K2Si4O9 (P63/m), temperature: 300, bands: hse06, carriers: holes, doping: 19 / derived from HSE06 and from r²SCAN's bands fitted to HSE06's (with spin-orbit coupling) / theoretical E_g (with SOC) 6.65 eV
KInI2 (P4/mmm) / r2SCAN meta-GGA / theoretical smallest direct band-gap energy E_g,dir 2.95 eV
monoclinic Au₂CuK₃As₂ (#12) / r2SCAN meta-GGA / theoretical smallest direct band-gap energy E_g,dir 1.07 eV
La2O2(SO4) (C2/c) / r²SCAN, of the electrons alone / birefringence 0.073 / refraction index 1.894
Tl2SiS3 (P-1) / r2SCAN meta-GGA / formation energy -0.70 eV per atom
orthorhombic Hf₂PbO₅ (#38) / r2SCAN meta-GGA / crystal density 9.47 g/cc / energy relative to competing phases 70 meV per atom / atomization energy per atom 6.81 eV per atom
Ca2Au2PbBi (P3m1) / anisotropic Eliashberg theory in PBEsol / anisotropic Eliashberg T_c 0.0 K
orthorhombic Ca₆SiN₂Se (#44) / a calculation of effective masses (r²SCAN on HSE06's structure, without spin-orbit coupling) / minimum eigenvalue of the hole effective-mass tensor 0.38 m0 / largest principal effective mass of holes 0.44 m0 / vertical energy spacing from the valence band edge to the next band below 0.00 eV / minimum interband spacing to the next-higher band over near-edge electron states 0.01 eV / smallest separation ΔE_min to the next band for near-edge hole states 0.00 eV / average effective mass of the heavier carrier (r2SCAN) 0.42 m0
cubic RhMgSb (#216) / r²SCAN, for the best-conducting or the mean polarisation / lowest plasmon energy ħω_p (highest-conductivity or averaged polarization) 3.06 eV
tetragonal WLi₄O₅ (#87) / r2SCAN meta-GGA / formation energy -2.35 eV per atom
Cs2HgPdBr6 (I4/mmm) / an optimally tuned hybrid (PBE-based, with a spin-orbit correction) / theoretical smallest vertical gap minus fundamental gap at the optimally tuned hybrid level 0.19 eV
Sr3PbS4 (Pmmm) / r2SCAN meta-GGA / electron band mass 0.28 m0
hexagonal BiPdBa (#194) / r2SCAN meta-GGA / crystal density 7.87 g/cc / energy relative to competing phases -15 meV per atom / atomization energy per atom 3.66 eV per atom / DOS at the Fermi level 0.85 per eV per atom
tetragonal SnHgTl₂S₄ (#121) / r2SCAN meta-GGA / crystal density 6.74 g/cc / energy relative to competing phases 10 meV per atom / atomization energy per atom 2.89 eV per atom; vs measured: density 6.876 g/cm³ (tetragonal, calculated from X-ray cell)
orthorhombic CrScC₂ (#59) / GGA-PBEsol / crystal density 5.05 g/cc / DOS at the Fermi level 0.36 per eV per atom
PbPdTe (P213) / r2SCAN meta-GGA / crystal density 9.74 g/cc / energy relative to competing phases 46 meV per atom / atomization energy per atom 3.45 eV per atom / DOS at the Fermi level 0.31 per eV per atom
cubic LuB₆ (#221) / r2SCAN meta-GGA / minimum plasma frequency over polarization directions 5.89 eV / solar absorptance of a flat surface 42 % / Q_LSP (−ε′/ε″) at 555 nm 0.00 / power reflection coefficient at 555 nm 16 % / luminous transmittance in daylight (10 nm film) 77 % / polarization-dependent reflectance difference (555 nm) 0 points
GaSiO2(PO4) (P1) / r2SCAN meta-GGA / crystal density 3.23 g/cc / energy relative to competing phases 58 meV per atom / atomization energy per atom 5.60 eV per atom
Rb2ZnTiSe4 (C2) / r2SCAN meta-GGA / atomic volume 31.8 Å³/atom
cubic OsReTa₂ (#225) / r2SCAN meta-GGA / ρ(300 K) 42.4 μΩ·cm
tetragonal PbCa (#123) / GGA-PBEsol / square-wire resistivity ρ (w = 8 nm, T = 300 K) 17.8 μΩ·cm
trigonal SnAlSbO₆ (#149) / HSE06 hybrid DFT / theoretical smallest direct band-gap energy E_g,dir 3.55 eV
CaMgCd (Imma), wavelength: 300, thickness: 10 / PBEsol, from the optical spectrum / conduction-electron plasma energy 5.35 eV
Cs3Lu3Hf2S10 (Cm) / r2SCAN meta-GGA / ε_inf 4.74